* monoclinic Cd2Ge2AsP3 (space group C2): r²SCAN formation energy per atom -0.16 eV per atom
* tetragonal bismuth gold oxide (Bi4Au2O9) (space group P-42_1c): r²SCAN formation energy per atom -0.94 eV per atom
* rhombohedral LiMgTiNbO6 (space group R3): r2SCANh formation energy per atom -3.04 eV per atom
* TiNb3Te3I5 (space group Cm): r2SCAN+rVV10 formation energy per atom -0.67 eV per atom
* BeO (space group P42/mnm): r²SCAN formation energy per atom -2.96 eV per atom; vs observed: BeO (P63mc): formation enthalpy -609.4 kJ/mol, or -3.158 eV/atom (298 K)
* tetragonal In2SiTe (space group I-42d): r2SCAN+rVV10 formation energy per atom -0.14 eV per atom
* tetragonal intermetallic Sc3Ni2Os4 (space group I4_1/amd): r²SCAN formation energy per atom -0.43 eV per atom
* orthorhombic V3(O2)F13 (space group Pnma): r2SCAN+U+rVV10 formation energy per atom -2.54 eV per atom
* tetragonal intermetallic CoCu5AgBe3 (space group P4mm): r²SCAN formation energy per atom -0.06 eV per atom
* Zr3Al3C (space group Fd-3m): r²SCAN formation energy per atom -0.63 eV per atom
* rhombohedral copper tantalum oxide (CuTaO3) (space group R-3): r2SCAN+U formation energy per atom -2.31 eV per atom
* InGa3N4 (space group P63mc): HSE formation energy per atom -0.37 eV per atom
* monoclinic Ta2W3Ge2Si8 (space group C2): r2SCAN+rVV10 formation energy per atom -0.23 eV per atom
* trigonal SrB2O3F2 (space group P31m): r²SCAN formation energy per atom -3.18 eV per atom
* hexagonal intermetallic Sc3Ni2In3 (space group P-62m): r²SCAN formation energy per atom -0.53 eV per atom
* trigonal In4C6Te5 (space group P3m1): r2SCAN+rVV10 formation energy per atom -0.23 eV per atom